First-principles data

Rb2Ca2SbBi in P4mm, No. 99, on the lattice of K2Ca2SbBi by rev-vdW-DF2 -> calculated band gap 1.4 eV
SnSi5C6 in Pmm2 by TASK -> hole mass (harmonic mean over directions) 0.570 m_e
GaGeP in P3m1, No. 156 by DFT-r2SCAN -> lowest optical phonon at the zone centre (negative if imaginary) 66.95 cm⁻¹
intermetallic La2Au in P-3m1, No. 164 by DFT-HSE06 (remark: doubtful) -> mean Fermi velocity 3.016 10⁵ m/s
Sc3N2 (scandium nitride) in R-3m, No. 166 by DFT (LDA) -> lowest optical phonon at the zone centre (negative if imaginary) 141.0 cm⁻¹
Cu2Sb (copper antimonide) in Fm-3m, No. 225 by WC -> density of states within about 0.2 eV of the Fermi level 0.369 states/eV per atom, mean Fermi velocity 9.179 10⁵ m/s
Ta2O5 (tantalum oxide) in Cmmm, No. 65 by DFT (LDA) -> mean electronic relative permittivity 5.550, long-wavelength refractive index (mean over directions) 2.356; vs lab value: Ta2O5 (phase not stated): electronic permittivity = 4.84 (refractive index squared), refractive index = 2.28 (at 400 nm)
intermetallic TaW3Mo3Al in R3, No. 146 by DFT-r2SCAN -> resistivity from phonons at 300 K (in the basal plane) 53.68 μΩ cm, resistivity from phonons at 300 K (along c) 53.61 μΩ cm, electron-phonon coupling constant λ 0.976, electrons' mean free path at 300 K 2.245 nm
BaV2As2O11 in R-3m, on the lattice of BaTa2As2O11 by DFT-PBEsol (remark: without LO-TO splitting) -> highest zone-center phonon frequency 871 cm-1
K2Pb2S3 in C2/m by DFT-HSE06 -> volume 33 Å³/atom
intermetallic Ag2PtCuAl2 in C2, No. 5 by PET-OMat-S (machine-learned potential) -> bulk modulus 118 GPa
RbNaTeI6 in P312 by DFT-HSE06 (remark: doubtful) -> hole mass (harmonic mean over directions) 5.008 m_e
IrRu2 in Immm by DFT-PBEsol -> formation energy 0.0 eV/atom
monoclinic InTaO4, -1% biaxial strain in the (001) plane by DFT-r2SCAN -> calculated band gap 4.3 eV
Ca2AuSb (calcium gold antimonide) in Fm-3m, No. 225, on the lattice of Ca2AuBi by DFT-r2SCAN -> mean distance to the nearest neighbour 3.284 Å, mean distance from the Sb site to its 8 nearest neighbours 3.284 Å
KRbAg2O4 (potassium rubidium silver oxide) in Amm2, No. 38, at 2.5 GPa by DFT-HSE06 -> calculated smallest direct gap 2.893 eV
PTeS in C2/m by DFT-PBEsol -> mean distance from the P site to its 6 nearest neighbours 2.649 Å
In4As3P in Cm, No. 8 by GFN1-xTB (tight binding) -> highest zone-centre vibration of the computed cell 325.4 cm⁻¹, energy of mixing from InP and InAs in the P63mc structure -16.53 meV/atom
Au2CdGeSeSTe2 in Cm, No. 8 by DFT-PBEsol (remark: without LO-TO splitting) -> highest zone-center phonon frequency 299 cm-1
Zn2STe in P3m1, No. 156 by DFT-HSE06 (remark: without LO-TO splitting) -> highest zone-center phonon frequency 328 cm-1
VWGe4 (vanadium tungsten germanide) in C2/m, No. 12 by HSE12 -> calculated band gap 0.0 eV
K2PoI6 in I4/m, No. 87 by PET-MAD-S 1.6 (machine-learned potential) -> formation energy -1.1 eV/atom
A15 V3Ge in Pm-3n, No. 223, +2.4% uniaxial strain along [110] by SCAN+rVV10 -> density of states within about 0.2 eV of the Fermi level 1.290 states/eV per atom, energy relative to the unstrained cell 1.619 meV/atom, uniaxial stress, positive in tension 3.720 GPa
Ti2AlC MAX phase in P6_3/mmc, No. 194 by DFT-r2SCAN -> lattice constant a 3.055 Å, lattice constant c 13.72 Å, density 4.037 g/cm³, mean distance to the nearest neighbour 2.299 Å; vs lab value: a = 3.04 Å (Cr2AlC type), density = 4.1 g/cm³ (211 MAX phase)